Computed values

- Hf1 Mo2 [Fd-3m], (110) surface plane: r2SCAN surface energy per unit area 2.94 J/m2
- Be1 O3 Zn2 [Cmc21], (310) surface plane: r2SCAN+rVV10 surface energy per unit area 1.43 J/m2